Task: estimate the r²SCAN+rVV10 result for PrMg(111) [Pm-3m] deposited on SrMg2Bi2(0001) [P-3m1] (remark: this method failed a lab check: work of separation).
Answer: work of separation 1.54 J/m²

Task: estimate the r²SCAN+rVV10 result for monolayer WTeS stacked on monolayer WTeSe.
Answer: binding energy 17.8 meV/Å², spacing 3.43 Å and interface dipole 0.0572 eV

Task: estimate the r²SCAN+rVV10 with HSE06 band edges result for YSi2(001) [I4_1/amd]/BaAu2O4(110) [I4_1/a] (remark: this method failed a lab check: a barrier's change between two metals on one substrate).
Answer: electron barrier 0.744 eV and hole barrier 2.26 eV

Q: What does r²SCAN+rVV10 give for SrNb4O6(001) [P4/mmm] deposited on W(100) [Im-3m]?
A: The work of separation is 2.55 J/m², the shortest distance across is 2.10 Å and the contact potential is -1.31 eV.

Q: What does r²SCAN+rVV10 give for Pd2B(110) [Pnnm] deposited on FeAs2(001) [Pnnm], coincidence cell 3 (remark: this method failed a lab check: work of separation)?
A: The work of separation is 2.20 J/m².

Task: estimate the r²SCAN+rVV10 with HSE06 band edges result for Ir(001)/LaInO3(100).
Answer: electron barrier 1.70 eV

Task: estimate the r²SCAN+rVV10 result for MgAu(111) [Pm-3m] deposited on LaNbO4(22-1) [C2/c].
Answer: shortest distance across 1.94 Å and interface dipole 0.597 eV

Q: What does r²SCAN+rVV10 with HSE06 band edges give for Ni(001)/MgAl2O4(001)?
A: The electron barrier is 3.31 eV.